{"formula": "Pd in place of one Si atom 0.5 Å below the Si-terminated tetragonal MoSi2(112) surface", "xc": "BEEF-vdW on rescaled rev-vdW-DF2 geometries", "remark": "the same calculation in rev-vdW-DF2 missed its lab check on pure metals", "E_sub (Pd replacing Si, solid Pd and Si as references) [eV]": -0.14, "segregation energy relative to the equivalent site 4.4 Å below the surface (negative if this site is favored) [eV]": -2.49}
{"formula": "substitutional Ir at the Ni site 0.2 Å below the Al/Ni-terminated NiAl(110) surface", "xc": "BEEF-vdW on rescaled rev-vdW-DF2 geometries", "remark": "the same calculation in rev-vdW-DF2 missed its lab check on pure metals", "ΔE for host + Ir(s) → host with Ir replacing one Ni + Ni(s, ferromagnetic) [eV]": -0.58, "segregation energy relative to the equivalent site 4.2 Å below the surface (negative if this site is favored) [eV]": -0.17}
{"formula": "Ge in place of one Si atom 3.8 Å below the Co/Si-terminated CoSi2(110) surface", "xc": "RPBE on rescaled rev-vdW-DF2 geometries", "remark": "the same calculation in rev-vdW-DF2 missed its lab check on pure metals", "E_sub (Ge replacing Si, solid Ge and Si as references) [eV]": 0.72}
{"formula": "Ta_Pt in PtSi(011) (Si-terminated, site depth 4.0 Å)", "case": "b < a < c setting", "xc": "rev-vdW-DF2", "remark": "this method missed its lab check on pure metals", "E_sub (Ta replacing Pt, solid Ta and Pt as references) [eV]": 1.12}
{"formula": "Ni in place of one Al atom in the top plane of the Al/Co-terminated CoAl(110) surface", "xc": "BEEF-vdW on rescaled rev-vdW-DF2 geometries", "remark": "the same calculation in rev-vdW-DF2 missed its lab check on pure metals", "Ni-for-Al replacement energy (reference states: ferromagnetic solid for Ni, elemental solid for Al) [eV]": 1.70, "segregation energy relative to the equivalent site 4.1 Å below the surface (negative if this site is favored) [eV]": -0.08}
{"formula": "Cu in place of one Ta atom 2.2 Å below the Ta(110) surface", "xc": "rev-vdW-DF2", "remark": "this method missed its lab check on pure metals", "E_sub (Cu replacing Ta, solid Cu and Ta as references) [eV]": 0.92, "segregation energy relative to the equivalent site 4.6 Å below the surface (negative if this site is favored) [eV]": 0.31}
{"formula": "Si substituting for one Cu atom at a depth of 2.5 Å in Cu(110)", "xc": "RPBE on rescaled rev-vdW-DF2 geometries", "remark": "the same calculation in rev-vdW-DF2 missed its lab check on pure metals", "E_sub (Si replacing Cu, solid Si and Cu as references) [eV]": -0.17, "segregation energy relative to the equivalent site 3.7 Å below the surface (negative if this site is favored) [eV]": 0.02}
{"formula": "fluorine incorporated at one Al lattice site 2.8 Å beneath the RuAl(100) surface (Al-terminated)", "xc": "rev-vdW-DF2", "remark": "this method missed its lab check on pure metals", "substitutional formation energy E_f (μ_F from gaseous HF minus 1/2 H2, μ_Al from bulk solid Al) [eV]": 5.51, "segregation energy relative to the equivalent site 5.8 Å below the surface (negative if this site is favored) [eV]": -0.22}
{"formula": "N in place of one W atom 5.1 Å below the Si-terminated tetragonal WSi2(112) surface", "case": "N relaxes off the site", "xc": "r2SCAN+rVV10 on rescaled rev-vdW-DF2 geometries", "remark": "the same calculation in rev-vdW-DF2 missed its lab check on pure metals", "ΔE_sub (N from NH3(g) − 3/2 H2(g), W to W(s)) [eV]": 4.77}
{"formula": "I in place of one Sc atom 4.9 Å below the Al/Sc-terminated Al3Sc(111) surface", "xc": "rev-vdW-DF2", "remark": "this method missed its lab check on pure metals", "substitutional formation energy E_f (μ_I from gaseous HI minus 1/2 H2, μ_Sc from bulk solid Sc) [eV]": 5.00}
{"formula": "In substituting for one Ru atom at a depth of 4.2 Å in Ru(0001)", "xc": "RPBE on rescaled rev-vdW-DF2 geometries", "remark": "the same calculation in rev-vdW-DF2 missed its lab check on pure metals", "ΔE_sub (In from InH3(g) − 3/2 H2(g), Ru to Ru(s)) [eV]": -0.60}
{"formula": "Pt in place of one Si atom in the top plane of the Si-terminated MnP-type RhSi(011) surface", "case": "b < a < c setting", "xc": "rev-vdW-DF2", "remark": "this method missed its lab check on pure metals", "E_sub (Pt replacing Si, solid Pt and Si as references) [eV]": 2.04, "segregation energy relative to the equivalent site 4.2 Å below the surface (negative if this site is favored) [eV]": -0.98}
{"formula": "Al_Si in C54-TiSi2(131) (Si/Ti termination, site depth 4.6 Å)", "case": "a < b < c setting", "xc": "RPBE on rescaled rev-vdW-DF2 geometries", "remark": "the same calculation in rev-vdW-DF2 missed its lab check on pure metals", "E_sub (Al replacing Si, solid Al and Si as references) [eV]": 0.39}
{"formula": "W substituting for one Nb atom at a depth of 2.2 Å in Nb(110)", "xc": "BEEF-vdW on rescaled rev-vdW-DF2 geometries", "remark": "the same calculation in rev-vdW-DF2 missed its lab check on pure metals", "E_sub (W replacing Nb, solid W and Nb as references) [eV]": -0.06, "segregation energy relative to the equivalent site 4.6 Å below the surface (negative if this site is favored) [eV]": 0.04}
{"formula": "As in place of one Ti atom 4.5 Å below the Ti(0001) surface", "xc": "rev-vdW-DF2", "remark": "this method missed its lab check on pure metals; magnetic, but relaxed without spin", "ΔE_sub (As from AsH3(g) − 3/2 H2(g), Ti to Ti(s)) [eV]": -2.72}
{"formula": "single Si antisite atom on the Zr sublattice, 1.1 Å beneath the Si-terminated (021) surface of ZrSi2", "case": "axes c < a < b", "xc": "BEEF-vdW on rescaled rev-vdW-DF2 geometries", "remark": "the same calculation in rev-vdW-DF2 missed its lab check on pure metals", "E_sub (Si replacing Zr, solid Si and Zr as references) [eV]": 3.37}
{"formula": "Ga in place of one Al atom 1.1 Å below the Al-terminated Al3Ti(110) surface", "xc": "RPBE on rescaled rev-vdW-DF2 geometries", "remark": "the same calculation in rev-vdW-DF2 missed its lab check on pure metals", "ΔE_sub (Ga from GaH3(g) − 3/2 H2(g), Al to Al(s)) [eV]": -1.21, "segregation energy relative to the equivalent site 4.0 Å below the surface (negative if this site is favored) [eV]": -0.02}
{"formula": "substitutional N at the Ti site 3.8 Å below the Si/Ti-terminated Ti5Si3(0001) surface", "case": "off-site relaxation of N", "xc": "rev-vdW-DF2", "remark": "this method missed its lab check on pure metals", "ΔE_sub (N from NH3(g) − 3/2 H2(g), Ti to Ti(s)) [eV]": 3.25}
{"formula": "substitutional Hf atom in the top layer of Pd(100)", "xc": "r2SCAN+rVV10 on rescaled rev-vdW-DF2 geometries", "remark": "the same calculation in rev-vdW-DF2 missed its lab check on pure metals", "E_sub (Hf replacing Pd, solid Hf and Pd as references) [eV]": -3.46, "segregation energy relative to the equivalent site 3.9 Å below the surface (negative if this site is favored) [eV]": 0.85}
{"formula": "Ge in place of one Rh atom in the top plane of the Rh(100) surface", "xc": "rev-vdW-DF2", "remark": "this method missed its lab check on pure metals", "E_sub (Ge replacing Rh, solid Ge and Rh as references) [eV]": -1.71, "segregation energy relative to the equivalent site 3.7 Å below the surface (negative if this site is favored) [eV]": -1.14}
{"formula": "phosphorus incorporated at one Si lattice site 1.9 Å beneath the TaSi2(10-12) surface (Si-terminated)", "xc": "BEEF-vdW on rescaled rev-vdW-DF2 geometries", "remark": "the same calculation in rev-vdW-DF2 missed its lab check on pure metals", "ΔE_sub (P from PH3(g) − 3/2 H2(g), Si to Si(s)) [eV]": -0.43, "segregation energy relative to the equivalent site 4.2 Å below the surface (negative if this site is favored) [eV]": -0.22}
{"formula": "Al in place of one Ni atom 1.7 Å below the ferromagnetic Ni(100) surface", "xc": "RPBE on rescaled rev-vdW-DF2 geometries", "remark": "the same calculation in rev-vdW-DF2 missed its lab check on pure metals", "ΔE for host + Al(s) → host with Al replacing one Ni + Ni(s, ferromagnetic) [eV]": -1.50, "segregation energy relative to the equivalent site 5.2 Å below the surface (negative if this site is favored) [eV]": 0.02}
{"formula": "oxygen incorporated at one Al lattice site 4.0 Å beneath the Al3Ta(110) surface (Al-terminated)", "case": "off-site relaxation of O", "xc": "BEEF-vdW on rescaled rev-vdW-DF2 geometries", "remark": "the same calculation in rev-vdW-DF2 missed its lab check on pure metals", "O_Al defect formation energy with chemical potentials from gas-phase H2O minus H2 for O and the elemental solid for Al [eV]": 2.25}
{"formula": "P substituting for one W atom at a depth of 4.4 Å in W(110)", "xc": "r2SCAN+rVV10 on rescaled rev-vdW-DF2 geometries", "remark": "the same calculation in rev-vdW-DF2 missed its lab check on pure metals", "ΔE_sub (P from PH3(g) − 3/2 H2(g), W to W(s)) [eV]": 1.35}
{"formula": "substitutional aluminum on an copper site in a-Cu50Ta50", "case": "mean across local environments, one per site", "xc": "PBEsol on r2SCAN geometries", "remark": "not checked against measurements; a learned potential made the glass; only 2 sites gave a value", "formation energy of the substitutional atom, bulk Al and Cu references [eV]": -0.54}
{"formula": "substitutional Mo at the Si site 2.1 Å below the Ru/Si-terminated CsCl-type RuSi(110) surface", "xc": "rev-vdW-DF2", "remark": "this method missed its lab check on pure metals", "E_sub (Mo replacing Si, solid Mo and Si as references) [eV]": 1.56, "segregation energy relative to the equivalent site 4.2 Å below the surface (negative if this site is favored) [eV]": -0.57}
{"formula": "Sn in place of one Al atom in the top plane of the Al/Rh-terminated RhAl(110) surface", "xc": "BEEF-vdW on rescaled rev-vdW-DF2 geometries", "remark": "the same calculation in rev-vdW-DF2 missed its lab check on pure metals", "substitution energy referenced to solid α-Sn and solid Al [eV]": -0.02, "segregation energy relative to the equivalent site 4.3 Å below the surface (negative if this site is favored) [eV]": -2.16}
{"formula": "δ-Ni2Si(100) slab with one atom of its terminating Ni plane replaced by Ru", "case": "b < a < c setting", "xc": "rev-vdW-DF2", "remark": "this method missed its lab check on pure metals; the clean slab may be magnetic", "ΔE for host + Ru(s) → host with Ru replacing one Ni + Ni(s, ferromagnetic) [eV]": 0.84}
{"formula": "substitutional magnesium on an tantalum site in a-Ta2N", "case": "mean across local environments, one per site", "xc": "PBEsol on r2SCAN geometries", "remark": "not checked against measurements; a learned potential made the glass", "formation energy of the substitutional atom, bulk Mg and Ta references [eV]": 0.93}
{"formula": "substitutional iridium on an molybdenum site in a-Mo2C", "case": "mean across local environments, one per site", "xc": "r²SCAN", "remark": "not checked against measurements; a learned potential made the glass", "formation energy of the substitutional atom, bulk Ir and Mo references [eV]": 0.19}
{"formula": "Pd in place of one Ir atom 2.2 Å below the Ir(111) surface", "xc": "r2SCAN+rVV10 on rescaled rev-vdW-DF2 geometries", "remark": "the same calculation in rev-vdW-DF2 missed its lab check on pure metals", "E_sub (Pd replacing Ir, solid Pd and Ir as references) [eV]": 0.41, "segregation energy relative to the equivalent site 4.4 Å below the surface (negative if this site is favored) [eV]": -0.02}
{"formula": "magnesium incorporated at one Si lattice site 1.5 Å beneath the IrSi(011) surface (Si-terminated)", "case": "b < a < c setting", "xc": "BEEF-vdW on rescaled rev-vdW-DF2 geometries", "remark": "the same calculation in rev-vdW-DF2 missed its lab check on pure metals", "E_sub (Mg replacing Si, solid Mg and Si as references) [eV]": 1.65}